Computed values

α-quartz SiO2 (space group No. 154), H–As complex (H_{i}–As_{Si}), net spin moment: 0 μB for charge +2, 1 μB for charge +1; HISS (remark: it has rearranged away from the named sites; one charge is never the lowest (negative U); the pair isn't bound at some charges); mass-weighted lattice relaxation ΔQ between the +2 and +1 charge states: 5.60 amu^½ Å; maximum atomic displacement between charge states +2 and +1: 0.80 Å
β-Si3N4, vacancy–Ge complex (V_{N}–Ge_{Si}), 3-coordinate N site, mean N–Si bond length 1.73 Å, spin-only moments 0 μB (charge +3) and 1 μB (charge +2); DD-r2SCAN (remark: one charge is never the lowest (negative U)); mass-weighted lattice relaxation ΔQ between the +3 and +2 charge states: 6.12 amu^½ Å; maximum atomic displacement between charge states +3 and +2: 0.69 Å
wurtzite AlN (space group No. 186), substitutional C on the N site, net spin moment: 0 μB for charge +3, 1 μB for charge +2; HSE06 hybrid DFT (remark: one charge is never the lowest (negative U); the spin is unsure); mass-weighted lattice relaxation ΔQ between the +3 and +2 charge states: 2.28 amu^½ Å; maximum atomic displacement between charge states +3 and +2: 0.33 Å
monoclinic HfO2 (space group No. 14), substitutional vanadium on the Hf site, net spin moment: 1 μB for charge +2, 0 μB for charge +1; HSE06 hybrid DFT (remark: the same atoms are lower as another defect); mass-weighted lattice relaxation ΔQ between the +2 and +1 charge states: 3.10 amu^½ Å; maximum atomic displacement between charge states +2 and +1: 0.21 Å